- amorphous In-Ga oxide (In:Ga = 1:5), Ga atom (bonded to 4 O at 1.80 to 1.85 Å), defect-free, quenched sample 4: r²SCAN with semicore states (remark: such values missed their lab check; a learned potential made the glass) ⁷¹Ga C_Q 5.2 MHz
- reaction Ru(hfac)2(CO)2* + H* → Ru(hfac)(CO)2* + Hhfac* on Ru(0001) precovered with 5.0 H per nm², 1.59 nm² cell, Hhfac: hexafluoroacetylacetone (enol), hfac: hexafluoroacetylacetonate: harmonic transition-state theory on rev-vdW-DF2 (remark: this method missed its lab check on clean surfaces' barriers; the layer rearranges into a higher form than its reference, and a lower one may exist; the search may have missed a lower arrangement of the layer; DFT didn't follow the whole path; may be too fast, as any rise to the separated fragments isn't counted) lg(kf/s⁻¹) at 200 °C, site-normalised, unit coverages 3.0, lg(kf/s⁻¹) at 300 °C, site-normalised, unit coverages 5.0, lg(kf/s⁻¹) at 400 °C, site-normalised, unit coverages 6.4
- exchange reaction SiBr4(g) + Al(C2H5)3(g) → SiBr3CH2CH3(g) + Al(C2H5)2Br(g): transition-state theory with Eckart tunneling on PBE0-D3(BJ)//ωB97X-D3(BJ) (remark: not checked against measurements) common logarithm of the high-pressure limiting rate coefficient in cm³ molecule⁻¹ s⁻¹ at 100 °C -25.6, common logarithm of the high-pressure limiting rate coefficient in cm³ molecule⁻¹ s⁻¹ at 200 °C -23.6, common logarithm of the high-pressure limiting rate coefficient in cm³ molecule⁻¹ s⁻¹ at 300 °C -22.2, common logarithm of the high-pressure limiting rate coefficient in cm³ molecule⁻¹ s⁻¹ at 400 °C -21.2
- InAl3P4 (P-43m), Ba(In) defect, ordered alloy: r²SCAN with HSE06 band edges (remark: such peaks were too low in GaN; this method missed its lab check on levels) emission maximum assuming radiative electron capture by a center of charge 0 0.95 eV
- Si(OEt)4 adsorbed on fluorinated rutile TiO2(110), with 5.2 terminal F and 5.2 bridging F per nm², associative (non-dissociative) adsorption at 0.87 nm⁻²: RPBE-D3//r²SCAN+rVV10 (remark: not checked against measurements; depends on the slab's thickness; the surface is metastable, as it has a lower form; a bond of the surface opens) adsorption energy, negative when adsorption is favourable -1.66 eV
- Si-I, (Al(Si)–C(i)) defect complex, M_tot = 0 μ_B at q = +1, M_tot = 1 μ_B at q = 0, metastable state at q = 0: HSE06 (remark: it has rearranged away from the named sites; the same atoms are lower as another defect; such energies were too low in their lab check) classical (Franck-Condon) emission energy for radiative electron capture at charge +1 0.51 eV, E_abs for electron photoemission to the conduction band from q = 0 (vertical) 0.61 eV, Eem for hole capture at q = 0 (vertical, if radiative) 0.53 eV, vertical absorption energy for exciting a valence band electron to the defect at charge +1 0.63 eV
- monoclinic HfO2 (P21/c), (C(O)–Sc(Hf)) defect complex, charge +2, spin 1/2, on the O site with 3 Hf at a mean 2.08 Å, about C1 symmetry, nucleus: C with 2 O at 1.37 to 1.42 Å, 2 Hf at 2.29 to 2.44 Å and 1 Sc at 2.65 Å, part of the defect and with the most spin: HSE06 isotropic ¹³C hyperfine coupling constant 81.7 MHz, anisotropic ¹³C HFC A_aniso (A∥ = A_iso + 2A_aniso) 59.2 MHz, net spin within the atom's Voronoi cell 0.537 electrons, net s-electron spin within the atom's projector augmented-wave sphere 0.021 electrons, site-projected net spin of p character (PAW sphere) 0.293 electrons
- baddeleyite (ZrO2), (Al(Zr)–H(i)) defect complex, charge -1, spin 1/2, about C1 symmetry, nucleus: Zr with 7 O at 2.03 to 2.31 Å, 3.92 Å from the atom with the most spin: HSE06 (remark: not checked against measurements; this charge is never the stable one) e²qQ/h (⁹¹Zr) -31.8 MHz, η 0.37
- dissociation of adsorbed CH3CH2I to adsorbed C2H5 and I on Rh(111) with 1.9 preadsorbed acetylacetonate ligands per nm², 1.57 nm² cell, acac: acetylacetonate: harmonic transition-state theory on rev-vdW-DF2 (remark: this method missed its lab check on clean surfaces' barriers) decadic logarithm of the forward rate coefficient in s⁻¹ at 200 °C 9.2, decadic logarithm of the forward rate coefficient in s⁻¹ at 300 °C 9.9, decadic logarithm of the forward rate coefficient in s⁻¹ at 400 °C 10.3, log10 of the backward rate constant in site⁻¹ s⁻¹ at 300 °C and unit coverages -2.6
- sapphire (Al2O3), (C(Al)–Si(Al)) defect complex, charge +1, spin 1/2, about C3 symmetry, nucleus: O with 1 C at 1.39 Å and 3 Al at 1.97 to 2.17 Å, 1.39 Å from the atom with the most spin, mean of 3 alike: DD-PBE0 on HSE06 geometries isotropic part of the ¹⁷O hyperfine tensor -15.9 MHz, anisotropic ¹⁷O hyperfine coupling constant b (A∥ = a + 2b) -13.6 MHz, ¹⁷O CQ -9.13 MHz, net spin within the atom's Voronoi cell 0.065 electrons
- O interstitial near the amorphous Al2O3/amorphous InGa3Zn2O8 interface, in a-Al2O3 0.2 Å from interface 1, nearest neighbours 1 Ga + 1 O when q = +1, 2 Ga + 1 Zn when q = -2: r2SCAN (remark: one site in one model; a metastable level in HSE06; its depth differs with its charge; the same calculation in HSE06 missed its lab check) ε(0/-1) − E_VBM, a-InGa3Zn2O8 1.39 eV, ε(-1/-2) − E_VBM, a-InGa3Zn2O8 1.03 eV
- P occupying a lattice site of Si with additional H near the interface between a film of Si3N4 and its Si(001) substrate, at a depth of 9.3 Å in the Si from interface 1: HSE06 (remark: one site in one model; the passivant doesn't stay bonded at the defect; its depth differs with its charge) total spin moment in charge state 0 0.00 μ_B
- a-SiO2 with F (reconstructed), one impact of a neutral 25 eV Xe atom, normal incidence, impact parameters 0.56 Å to F (1.4 Å deep) and 0.92 Å to Si (2.3 Å deep), slab at 0 K, depth measured from the topmost host atom, positive inward: r²SCAN molecular dynamics (remark: the slab is thin for this impact; one trajectory, not a mean; a learned potential made the glass) projectile depth at 1.3 fs -2.17 Å, projectile depth at 11.6 fs -1.54 Å, projectile depth at 22.4 fs -0.89 Å, projectile depth at 33.9 fs -0.25 Å, projectile depth at 47.1 fs 0.36 Å, projectile depth at 63.3 fs 0.98 Å
- As2Se3 in non-crystalline form, reaction As-Se + HCl → As-Cl + H-Se of one molecule with one As-Se bond, at one 2.4 Å bond picked as typical, with the attacked As bonded to 3 Se, and the leaving Se to 1 Se and 1 As at an angle of 97° to the bond, at the transition state: r²SCAN+rVV10 (remark: a learned potential made the glass; other bonds change too; the highest of 2 saddles) magnitude of the imaginary frequency with all other glass atoms fixed 16 cm⁻¹, interatomic distance from the attacked As center to the leaving-group Se 3.26 Å, distance of the molecule's chlorine atom from the attacked arsenic atom 3.13 Å, r(Cl_mol···H_transferred) 3.56 Å, leaving Se–transferred H separation 1.48 Å
- reaction Al(C2H5)3* → Al(C2H5)2* + C2H5* on Al-terminated γ-TiAl(110) precovered with 2.9 CH3CH(CH3)O per nm², supercell area of 1.37 nm²: RPBE//rev-vdW-DF2 (remark: the saddle has no imaginary mode on a rigid slab; it binds differently on the clean surface) ΔΔE_TS (covered − clean, each vs. gas phase) 1.27 eV
- nitrogen-containing SiO2 on the ±(0001) surfaces of 4H-SiC, O atom (bonded to 2 Si at 1.58 to 1.69 Å with an angle of 145°; 2.2 Å from the defect's centre; 0.9 Å into the amorphous SiO2 from the interface at the C face (000-1) of 4H-SiC) at interstitial H (charge -1; 0.2 Å into the amorphous SiO2 from the interface at the C face (000-1) of 4H-SiC) in a stack: PBEsol ΔSCF on HSE06 geometries (remark: atoms' shifts narrowly missed their lab check; one small model of the interface; atoms move off their sites) O 1s BE shift (reference: mean peak position inside the amorphous SiO2, defect absent) -1.75 eV, initial-state term of the O 1s XPS chemical shift, measured from the mean peak position within the amorphous SiO2 layer of the model without the defect -1.18 eV, core-hole screening part of the oxygen 1s XPS peak shift from the mean position inside the defect-free amorphous SiO2 layer -0.57 eV
- amorphous In-Ga-Zn oxide (In:Ga:Zn = 5:1:6), O atom (bonded to 2 In and 2 Zn; 3.60 Å from the defect) at interstitial H (charge +1; as a hydroxyl; nearest metals Zn at 2.2 Å, In at 2.5 Å, Zn at 2.5 Å, In at 2.5 Å and In at 2.6 Å): r2SCAN (remark: such values missed their lab check; a learned potential made the glass) nuclear quadrupole coupling constant C_Q of ¹⁷O 3.28 MHz, quadrupole asymmetry parameter η 0.26
- Zn migration along the Ti-terminated Rh(111)/TiN(111) coincidence interface, 16:13 heterointerface supercell, azimuthal angle 13.9°, misfit strain of -0.4% and -0.4% accommodated in TiN: RPBE (remark: the same calculation in r2SCAN missed its lab check; an idealized interface; metastable, as the host can rebuild around the defect) Ea along [-101], with any defect formation energy included 2.96 eV, Ea along [1-21], with any defect formation energy included 2.96 eV, activation energy difference relative to bulk diffusion, along the easiest direction -0.28 eV, activation energy in the easiest direction minus the bulk value, plus the segregation energy -0.43 eV
- Co (P63/mmc), [0001] tensile deformation with full transverse and shear relaxation: RPBE (remark: the same calculation in PBEsol missed its lab check; in PBEsol an instability sets in before the peak) ideal tensile strength σ_ideal at the first Cauchy stress maximum 32.4 GPa
- amorphous Ga-Zn-O with Ga:Zn = 2:1, Ga atom (bonded to 4 O at 1.80 to 1.88 Å), defect-free, melt-quenched sample 8: LAK on r²SCAN geometries (remark: such values missed their lab check; a learned potential made the glass) ⁷¹Ga C_Q -18.3 MHz
- the aqueous cleavage of the Si-N bond of Si(NH2)F2-NHSiH3 (a cluster model of silicon nitride) by H2F3⁻, 3 further explicit waters, etchant at 1 mol/L, an alternative to the lowest path found, associative path: ωB97M-V/C-PCM//B3LYP-D4 (remark: this method missed its lab check; rough, as a constrained structure stands in for a saddle; ωB97M-V's Si-N barriers are far below those from measured etch rates) activation free energy at 25 °C (largest rise from the reactants or any earlier minimum) 44.5 kJ/mol
- W (Pm-3n), interstitial I, under 1 bar of I2, if no compound forms: RPBE on rescaled r²SCAN geometries (remark: not checked against measurements; the small cell strains the interstitial, raising its energy) log10 of the iodine solubility (atoms per host atom) at 100 °C -163.4, log10 of the iodine solubility (atoms per host atom) at 400 °C -92.7, log10 of the iodine solubility (atoms per host atom) at 800 °C -59.9
- exchange reaction MoH(O)2I(g) + SiH4(g) → MoH2(O)2(g) + SiH3I(g): ωB97M-V//ωB97X-D3(BJ) (remark: not checked against measurements) enthalpy change from reactants to products at 298 K 67.0 kJ/mol, ΔGr at 1 bar and 100 °C 64.4 kJ/mol, ΔGr at 1 bar and 200 °C 63.6 kJ/mol, ΔGr at 1 bar and 300 °C 62.9 kJ/mol, ΔGr at 1 bar and 400 °C 62.1 kJ/mol
- vacant O site near the interface between SiO2 and relaxed Si0.25Ge0.75(001), 0.0 Å from interface 1 in a-SiO2, coordinated by 2 Si: HSE06 (remark: one site in one model; one charge is only metastable; this method missed its lab check) defect transition level (0/-1) above EV of Si0.25Ge0.75 3.31 eV, E_CBM(Si0.25Ge0.75) − ε(0/-1) -2.48 eV, ε(0/-1) − E_VBM, a-SiO2 7.66 eV, EC − Et (0/-1, a-SiO2) -0.19 eV, defect transition level (0/-2) above EV of Si0.25Ge0.75 2.20 eV, E_CBM(Si0.25Ge0.75) − ε(0/-2) -1.37 eV